Simulation summary

Crystal, Space group, Case, Theory, "Closest carbon–aluminum distance, charge state 0 [Å]", off-center displacement of C (charge state 0) [Å], "Closest carbon–aluminum distance, charge state -1 [Å]", off-center displacement of C (charge state -1) [Å]
ordered AlSb0.75As0.25, P-43m, "C incorporated on the As sublattice (C(As)), ordered alloy", hybrid DFT (HSE06), 2.03, 0.02, 2.04, 0.01